r²SCAN+rVV10 run on hydroxylated bixbyite Y2O3(111) with 3.1 bridging OH/nm², reaction OH* + EtSH → SEt* + H2O (surface group's replacement), 1.94 nm² slab cell (remark: the product isn't quite the equation's) finished: Y-S bond length of the newly formed bond in the product = 3.02 Å